formula; space group; theory; calculated band gap [eV]; measured
AlN; P-6m2; HSE06; 2.87; AlN (hexagonal): band gap 6.2 eV (300 K, direct)
trigonal zinc(II) sulfide; P3m1, no. 156; HSE06@PBE; 3.16; ZnS (zincblende, F-43m): band gap 3.7 eV (300 K)